Simulation summary

According to HSE06 (partly with r²SCAN force constants) + T-matrix and Boltzmann transport, Nb on In's site in zinc-blende InP (space group F-43m) (neutral, 2 unpaired electrons, 1e20 defects/cm³) (remark: the same calculation in r2SCAN missed its lab check; leaves out scattering by the defect's spin or reorientation; from a small supercell, whose images affect the defect strongly) has a κph at 300 K for a 20 nm phonon-boundary scattering length of 4.50 W/m·K, a κph at 300 K for a 100 nm phonon-boundary scattering length of 11.3 W/m·K and a κph at 300 K for a 1000 nm phonon-boundary scattering length of 26.0 W/m·K. At the PBEsol (partly with r²SCAN force constants) + T-matrix and Boltzmann transport level, a Ge_C center in 3C-SiC (space group #216) (net charge: +2, unpaired electrons: 2, free-carrier scattering omitted) (remark: the same calculation in r2SCAN missed its lab check on dopants that give free carriers; the defect's scattering is probably a little low; leaves out scattering by the defect's spin or reorientation; may not be converged in the phonon mesh; rough, as it's largely extrapolated to long waves; rough, as its electronic state depends on the k-points) shows a kL (300 K, defect conc. 1e21 cm⁻³) of 63.7 W/m·K. At the PBEsol (partly with r²SCAN force constants) + T-matrix and Boltzmann transport level, an As_In center in ZnInGaO₄ (space group #160) (ordered model, q = 0, defect density 1e20 cm⁻³, orientational average) (remark: the same calculation in r2SCAN missed its lab check; the real, disordered material conducts heat much less well) shows a κph at 300 K for a 20 nm phonon-boundary scattering length of 4.79 W/m·K, a κph at 300 K for a 100 nm phonon-boundary scattering length of 7.99 W/m·K and a κph at 300 K for a 1000 nm phonon-boundary scattering length of 13.2 W/m·K. At the r²SCAN + T-matrix and Boltzmann transport level, an Au_Al center in wurtzite AlN (space group #186) (defects of charge -2 at 1×10²⁰ cm⁻³, no scattering by free electrons or holes, mean over crystal directions) (remark: this method missed its lab check on dopants that give free carriers; the defect's scattering is probably a little low; may not be converged in the phonon mesh; rough, as an atom is too loosely held to be harmonic) shows a κph at 300 K for a 20 nm phonon-boundary scattering length of 26.8 W/m·K, a κph at 300 K for a 100 nm phonon-boundary scattering length of 54.8 W/m·K and a κph at 300 K for a 1000 nm phonon-boundary scattering length of 89.9 W/m·K. According to PBEsol (partly with r²SCAN force constants) + T-matrix and Boltzmann transport, a Na_B center in BN (space group #216) (defect charge -2, concentration 1e20 cm⁻³, carrier-phonon scattering not included) (remark: the same calculation in r2SCAN missed its lab check on dopants that give free carriers; the defect's scattering is probably a little low) has a κph at 300 K for a 20 nm phonon-boundary scattering length of 55.2 W/m·K, a κph at 300 K for a 100 nm phonon-boundary scattering length of 128 W/m·K and a κph at 300 K for a 1000 nm phonon-boundary scattering length of 218 W/m·K. According to r²SCAN + T-matrix and Boltzmann transport, a Sb_Mg center in MgO (space group #225) (defect charge +1, concentration 1e20 cm⁻³, carrier-phonon scattering not included) (remark: this method missed its lab check on dopants that give free carriers; the defect's scattering is probably a little low) has a phonon thermal conductivity at 300 K with defect-induced force-constant changes but no mass difference of 41.2 W/m·K. According to r²SCAN + T-matrix and Boltzmann transport, a Fᵢ center in alpha-Al₂O₃ (defects of charge -1 at 1×10²⁰ cm⁻³, no scattering by free electrons or holes, mean over crystal directions) (remark: this method missed its lab check on dopants that give free carriers; the defect's scattering is probably a little low) has a κph at 300 K for a 20 nm phonon-boundary scattering length of 11.4 W/m·K, a κph at 300 K for a 100 nm phonon-boundary scattering length of 18.4 W/m·K and a κph at 300 K for a 1000 nm phonon-boundary scattering length of 27.4 W/m·K. According to HSE06 (partly with r²SCAN force constants) + T-matrix and Boltzmann transport, an Y_C center in diamond (C) (electrically neutral, paramagnetic with 1 unpaired e⁻) (remark: the same calculation in r2SCAN missed its lab check; leaves out scattering by the defect's spin or reorientation; from a small supercell, whose images affect the defect strongly; rough, as an atom is too loosely held to be harmonic) has a phonon thermal conductivity at 300 K and a defect density of 1 × 10¹⁷ cm⁻³ of 2580 W/m·K, a lattice thermal conductivity at 300 K for a defect concentration of 1 × 10¹⁸ cm⁻³ of 2360 W/m·K, a κ_lat(300 K) at a defect concentration of 1×10¹⁹ cm⁻³ of 1450 W/m·K and a lattice heat conductivity for 1 × 10²⁰ defects per cubic centimetre at 300 K of 401 W/m·K. According to PBEsol (partly with r²SCAN force constants) + T-matrix and Boltzmann transport, a Sc_Zn center in wurtzite ZnO (defects of charge +1 at 1×10²⁰ cm⁻³, no scattering by free electrons or holes, mean over crystal directions) (remark: the same calculation in r2SCAN missed its lab check on dopants that give free carriers; the defect's scattering is probably a little low) has a phonon thermal conductivity at 300 K with defect-induced force-constant changes but no mass difference of 41.0 W/m·K. At the HSE06 (partly with r²SCAN force constants) + T-matrix and Boltzmann transport level, a Cuᵢ center in cubic GaAs (defect charge +1, concentration 1e20 cm⁻³, carrier-phonon scattering not included) (remark: the same calculation in r2SCAN missed its lab check on dopants that give free carriers; the defect's scattering is probably a little low; rough, as it relaxed to another structure than r2SCAN's; that move may be an artifact of one k-point) shows a κph at 300 K for a 20 nm phonon-boundary scattering length of 5.55 W/m·K, a κph at 300 K for a 100 nm phonon-boundary scattering length of 10.3 W/m·K and a κph at 300 K for a 1000 nm phonon-boundary scattering length of 16.3 W/m·K. At the PBEsol (partly with r²SCAN force constants) + T-matrix and Boltzmann transport level, Li on In's site in bixbyite In2O3 (space group Ia-3) (C2-symmetric In site, charge -2, no free-carrier scattering) (remark: the same calculation in r2SCAN missed its lab check on dopants that give free carriers; the defect's scattering is probably a little low; the change in the bonds probably reaches beyond the atoms calculated; rough, as an atom is too loosely held to be harmonic) shows a phonon thermal conductivity at 300 K and a defect density of 1 × 10¹⁷ cm⁻³ of 12.8 W/m·K, a lattice thermal conductivity at 300 K for a defect concentration of 1 × 10¹⁸ cm⁻³ of 12.8 W/m·K, a κ_lat(300 K) at a defect concentration of 1×10¹⁹ cm⁻³ of 12.5 W/m·K, a lattice heat conductivity for 1 × 10²⁰ defects per cubic centimetre at 300 K of 10.7 W/m·K and a kL (300 K, defect conc. 1e21 cm⁻³) of 6.17 W/m·K. At the PBEsol (partly with r²SCAN force constants) + T-matrix and Boltzmann transport level, a Zn_Si center in β-Si₃N₄ (defects of charge -2 at 1×10²⁰ cm⁻³, no scattering by free electrons or holes, mean over crystal directions) (remark: the same calculation in r2SCAN missed its lab check on dopants that give free carriers; the defect's scattering is probably a little low; may not be converged in the phonon mesh; this method makes the pure crystal's conductivity far too high) shows a κph at 300 K for a 20 nm phonon-boundary scattering length of 15.4 W/m·K, a κph at 300 K for a 100 nm phonon-boundary scattering length of 26.6 W/m·K and a κph at 300 K for a 1000 nm phonon-boundary scattering length of 42.3 W/m·K. According to PBEsol (partly with r²SCAN force constants) + T-matrix and Boltzmann transport, a H_P center in zinc-blende GaP (charge state +2, off-center H, free-carrier scattering neglected) (remark: the same calculation in r2SCAN missed its lab check on dopants that give free carriers; the defect's scattering is probably a little low; rough, as it's largely extrapolated to long waves; rough, as an atom is too loosely held to be harmonic) has a kL (300 K, defect conc. 1e21 cm⁻³) of 6.59 W/m·K. According to HSE06 (partly with r²SCAN force constants) + T-matrix and Boltzmann transport, an Oᵢ center in zinc-blende AlAs (space group #216) (defect charge -2, concentration 1e20 cm⁻³, carrier-phonon scattering not included) (remark: the same calculation in r2SCAN missed its lab check on dopants that give free carriers; the defect's scattering is probably a little low) has a κph at 300 K for a 20 nm phonon-boundary scattering length of 5.92 W/m·K, a κph at 300 K for a 100 nm phonon-boundary scattering length of 11.5 W/m·K and a κph at 300 K for a 1000 nm phonon-boundary scattering length of 21.5 W/m·K. At the HSE06 (partly with r²SCAN force constants) + T-matrix and Boltzmann transport level, Ge on Be's site in wurtzite BeO (space group P63mc) (charge +2, no free-carrier scattering, 1e20 defects/cm³) (remark: the same calculation in r2SCAN missed its lab check on dopants that give free carriers; the defect's scattering is probably a little low) shows an in-plane (⊥ c) lattice thermal conductivity at 300 K of 158 W/m·K and a lattice thermal conductivity along the c axis at 300 K of 156 W/m·K. At the r²SCAN + T-matrix and Boltzmann transport level, a P_O center in monoclinic Ga₂O₃ (threefold-coordinated O site with two tetrahedral Ga neighbors, +1 charge state, P displaced off-site, free-carrier scattering neglected, directionally averaged) (remark: this method missed its lab check on dopants that give free carriers; the defect's scattering is probably a little low) shows a phonon thermal conductivity at 300 K and a defect density of 1 × 10¹⁷ cm⁻³ of 18.7 W/m·K, a lattice thermal conductivity at 300 K for a defect concentration of 1 × 10¹⁸ cm⁻³ of 18.7 W/m·K, a κ_lat(300 K) at a defect concentration of 1×10¹⁹ cm⁻³ of 18.1 W/m·K, a lattice heat conductivity for 1 × 10²⁰ defects per cubic centimetre at 300 K of 14.9 W/m·K and a kL (300 K, defect conc. 1e21 cm⁻³) of 8.69 W/m·K. According to PBEsol (partly with r²SCAN force constants) + T-matrix and Boltzmann transport, a S_Ge center in diamond-cubic Ge (charge state 0, 1×10²⁰ defects per cm³) (remark: the same calculation in r2SCAN missed its lab check; rough, as its electronic state depends on the k-points; the host's gap nearly or wholly closes in this functional; the force constants are rough) has a lattice thermal conductivity κL at 300 K in the mass-only approximation for defect scattering of 46.4 W/m·K and a phonon thermal conductivity at 300 K with defect-induced force-constant changes but no mass difference of 29.4 W/m·K. At the PBEsol (partly with r²SCAN force constants) + T-matrix and Boltzmann transport level, a H_N center in α-GaN (charge state 0, off-center H resembling a vacancy-interstitial pair, defect density 1e20 cm⁻³, directional average) (remark: the same calculation in r2SCAN missed its lab check; from a small supercell, whose images affect the defect strongly) shows a κph at 300 K for a 20 nm phonon-boundary scattering length of 15.5 W/m·K, a κph at 300 K for a 100 nm phonon-boundary scattering length of 30.7 W/m·K and a κph at 300 K for a 1000 nm phonon-boundary scattering length of 47.8 W/m·K. At the r²SCAN + T-matrix and Boltzmann transport level, O on P's site in zinc-blende AlP (space group F-43m) (charge -1, O relaxed off the site, no free-carrier scattering) (remark: this method missed its lab check on dopants that give free carriers; the defect's scattering is probably a little low) shows a phonon thermal conductivity at 300 K and a defect density of 1 × 10¹⁷ cm⁻³ of 106 W/m·K, a lattice thermal conductivity at 300 K for a defect concentration of 1 × 10¹⁸ cm⁻³ of 104 W/m·K, a κ_lat(300 K) at a defect concentration of 1×10¹⁹ cm⁻³ of 91.4 W/m·K, a lattice heat conductivity for 1 × 10²⁰ defects per cubic centimetre at 300 K of 49.4 W/m·K and a kL (300 K, defect conc. 1e21 cm⁻³) of 17.7 W/m·K. At the PBEsol (partly with r²SCAN force constants) + T-matrix and Boltzmann transport level, a Mg_Al center in AlSb (space group #216) (defect charge -1, concentration 1e20 cm⁻³, carrier-phonon scattering not included) (remark: the same calculation in r2SCAN missed its lab check on dopants that give free carriers) shows a lattice thermal conductivity κL at 300 K in the mass-only approximation for defect scattering of 40.5 W/m·K. At the r²SCAN + T-matrix and Boltzmann transport level, an Arᵢ center in diamond cubic Si (space group #227) (charge state 0, 1×10²⁰ defects per cm³) (remark: this method missed its lab check) shows a κph at 300 K for a 20 nm phonon-boundary scattering length of 12.3 W/m·K, a κph at 300 K for a 100 nm phonon-boundary scattering length of 22.9 W/m·K and a κph at 300 K for a 1000 nm phonon-boundary scattering length of 39.7 W/m·K. According to r²SCAN + T-matrix and Boltzmann transport, a F_P center in zinc-blende BP (space group #216) (1×10²⁰ defects per cm³ in the +1 charge state, 1 unpaired spin each, F displaced from the lattice site, without phonon-carrier scattering) (remark: this method missed its lab check on dopants that give free carriers; leaves out scattering by the defect's spin or reorientation) has a κph at 300 K for a 20 nm phonon-boundary scattering length of 23.7 W/m·K, a κph at 300 K for a 100 nm phonon-boundary scattering length of 46.1 W/m·K and a κph at 300 K for a 1000 nm phonon-boundary scattering length of 72.3 W/m·K.